Calculated properties

At the r²SCAN level, Sc3As2Se [Immm] shows a V/N of 20.5 Å^3/atom.
At the the study of a defect in HSE06 (with r2SCAN's lattice and size correction) level, substitutional tungsten on the tantalum site in InTa3O9 [P21/m] shows a HSE06 donor ionization energy of 0.90 eV, a HSE06 defect acceptor level above the VBM of 4.19 eV and a deepest defect transition level measured from the nearer of the VBM and CBM (HSE06) of 0.90 eV.
At the r²SCAN level, CaSn(BO3)2 [R-3] shows a r2SCAN high-frequency relative permittivity of 3.10.
According to band alignment in G0W0 (on r2SCAN's bands), the (010) facet of CsYCdSe3 [Cmcm] has an ionization energy (G0W0) of 4.29 eV and an E_vac − E_CBM (G0W0, most stable face) of 0.55 eV.
According to r²SCAN, the (123) facet of Pd6Ag5Ga [Immm] has a surface formation energy of 1.24 J/m2.
At the r2SCANh level, InGa11Al4P16 [I-42m] shows a computed Eg^SOC of 2.32 eV, a crystallographic density Dx of 3.75 g/cm³ and a decomposition energy (negative if stable) of 8 meV atom⁻¹.
At the r²SCAN level, the (211) facet of antiperovskite La3AlN [Pm-3m] shows a surface formation energy of 1.01 J/m2.
At the r2SCAN+rVV10 level, CaMg3Si4O12 [C2] shows a formation energy of -3.17 eV atom⁻¹.
At the r2SCAN+rVV10 level, a neutral selenium vacancy in InGeSe [R-3m] (Se-rich) shows a formation energy E_f of 2.62 eV.
According to r²SCAN, the (100) facet of Zr4CoPd [I422] has a workfunction of 3.66 eV.
According to r2SCAN, against HSE06's band edges, substitutional scandium on the germanium site in zinc metagermanate [Pnma] has an acceptor level above the VBM of 0.71 eV and a deepest defect transition level, from the nearer of the VBM and CBM of 0.71 eV.
According to r²SCAN, SrMg6Ga2 [P4/mmm] has a crystallographic density Dx of 2.93 g/cm³, a decomposition energy (negative if stable) of 3 meV atom⁻¹, an atomisation energy per atom of 2.18 eV atom⁻¹ and a density of states at the Fermi level of 0.35 per eV per atom.
According to r2SCAN+rVV10, HgZn2Te3 [Cc] has a V/N of 30.2 Å^3/atom.
At the r²SCAN level, NaIrB [Fmmm] shows a net spin moment of 0.00 μB/atom.
At the r²SCAN level, a dilute solid solution of gold in ordered Sn0.25Ge0.75 [P-4m2] shows a gold heat of solution of 0.71 eV, an Au solution enthalpy at saturation of 0.99 eV and a misfit volume of Au of 1.7 Å3.
At the r²SCAN level, the (121) facet of praseodymium orthogallate [Pnma] (remark: 4f levels left out) shows an E_vac − E_VBM of 6.56 eV.
According to r²SCAN, the (041) facet of Er2Co2Sn [Cmmm] has a surface formation energy of 1.26 J/m2.
According to r²SCAN, CrTi2F9 [P-3m1] has a crystal elongation from the Wulff construction of 1, a flatness of the equilibrium crystal shape of 1.03 and a formation energy of a 5-nanometer particle of -3.393 eV atom⁻¹.
According to r²SCAN, Rb2Pd3Se4 [Fddd] has a V/N of 27.4 Å^3/atom.
At the r²SCAN level, olivine-type CaMgGeO4 shows a crystal elongation from the Wulff construction of 1.03, a flatness of the equilibrium crystal shape of 1.25, a relative area of the most exposed facet family in the Wulff construction of 36 %, a surface energy weighted by Wulff facet area fractions of 1.18 J/m2, a formation energy of a 5-nanometer particle of -2.562 eV atom⁻¹ and an ECS sphericity of 0.92.
According to r²SCAN, FeSi-type PdGa has a G-modulus of 57 GPa and an E of 150 GPa.
According to r²SCAN, a dilute V solute in TiNb5C6 [C2/m] has a vanadium heat of solution of -0.70 eV, a V solution enthalpy at saturation of 0.51 eV and a misfit volume of V of -3.7 Å3.
At the r²SCAN level, RhPd7 [Fm-3m] shows a G-modulus of 64 GPa and an E of 173 GPa.
At the HSE level, bismuth copper selenium oxide [P4/nmm] shows a formation energy of -0.69 eV atom⁻¹.
According to r²SCAN, Pd20CuAu15 [C2/m] (no spin) has a formation energy of -0.06 eV atom⁻¹.
According to r²SCAN, the (001) facet of Tb2Ir2Ga [C2/c] has a workfunction of 3.25 eV.
At the r²SCAN level, Hf14ZrWO32 [P1] shows a formation energy of -3.67 eV atom⁻¹.
At the r²SCAN level, the (112) surface of NdZrIr [Pnma] shows a surface formation energy of 1.38 J/m2.
According to r2SCAN+rVV10, 1T-niobium(IV) telluride (no spin) has a formation energy of -0.51 eV atom⁻¹.
At the r²SCAN level, Ag2GeTeO6 [R3] shows a formation energy of -1.03 eV atom⁻¹.
According to r2SCAN+rVV10, CaAlO(BO3) [Ccc2] has a G-modulus of 29 GPa and an E of 79 GPa.
At the r2SCAN+rVV10 level, the (211) surface of CsTeF5 [Pnma] shows a surface formation energy of 0.23 J/m2.